Simulation summary

Crystal	Space group	Functional	Formation energy [eV per atom]
triclinic NH4SF3	P-1	PBE+D3	-1.00
monoclinic CaBa2Cl6	P21/c	r²SCAN+rVV10	-2.91
rhombohedral FeMnBiSrO6	R3	r²SCAN+U	-2.04
trigonal Ru2MoH3	P3m1	r²SCAN	0.05
tetragonal Ni2MnTa	I4/mmm	GGA-PBE	-0.20
Mn3MoN4	P-43m	r²SCAN	-0.59
orthorhombic CoBa2O4	Cmcm	r²SCAN	-2.21
trigonal PbAlSrH	P-3m1	r²SCANh	-0.48
tetragonal BiCs4Cl	I41/a	GGA-PBE	-0.86
cubic AlPtHfLi	F-43m	GGA-PBE	-0.87
orthorhombic IrCa2O4	Pbam	r²SCAN	-2.26
monoclinic AuCuNa2Br6	Cm	r²SCAN+rVV10	-0.81